Simulation summary

rev-vdW-DF2//r2SCAN+rVV10 run on hydroxylated α-cristobalite SiO2(101) with 4.9 single silanols per nm², reaction O-AlMe(OiPr)* + H → O-AlMe(OCMe2)* + H2 (hydrogen abstraction by a radical; following O-H* + AlMe2(OiPr) → O-AlMe(OiPr)* + CH4; the grafted Al is bonded to one O and one OH of the surface), in-plane supercell area 1.63 nm² (remark: not checked against measurements) finished: adsorption energy before reaction (negative if bound) = -0.11 eV, reaction energy (from the separated reactants to the separated products) = -0.59 eV, reaction energy (from the separated reactants to the adsorbed products, before desorption) = -0.66 eV, desorption energy of the gaseous product = 0.07 eV
rev-vdW-DF2//r2SCAN+rVV10 run on stepped silicon (001)-(2×1) surface, rebonded SB edge structure, all other surface sites capped by H, reaction GeH3CH3(g) → GeH2CH3* + H* (dissociative adsorption) at two neighbouring rebonded atoms at a step's foot (bare Si and bare Si), in-plane supercell area 4.73 nm² (remark: not checked against measurements) finished: adsorption energy before reaction (negative if bound) = -0.59 eV, reaction energy (from the separated reactants to the product) = -2.66 eV
rev-vdW-DF2//r2SCAN+rVV10 run on clean Si(001)-2×1, with its top layer of Ge, reaction Si2H6(g) → SiH3* + SiH3* (dissociative adsorption; the two halves go to neighbouring atoms of two dimers in one row) at whichever two nearby dimer atoms give the lowest path (bare Ge and bare Ge), 2.36 nm² cell (remark: not checked against measurements) finished: adsorption energy before reaction (negative if bound) = -0.51 eV, reaction energy (from the separated reactants to the product) = -1.50 eV, reaction energy (from the separated reactants to the product, at the best site found) = -1.72 eV
HSE06-D3(BJ)//r2SCAN+rVV10 with a ωB97M-V cluster correction run on (10-10) face of beta-Si3N4 carrying 4.5 NH2 and 4.5 NH groups per square nanometer, etch step (*N)3Si(NH2) + H2O(g) → (*N)3Si(OH) + NH3(g) (H2O replacing NH2), A_cell = 1.32 nm² (remark: not checked against measurements) finished: adsorption energy before reaction (negative if bound) = -0.57 eV, reaction energy (from the separated reactants to the separated products) = -0.62 eV, reaction energy (from the separated reactants to the adsorbed products, before desorption) = -1.03 eV, desorption energy of the gaseous product = 0.41 eV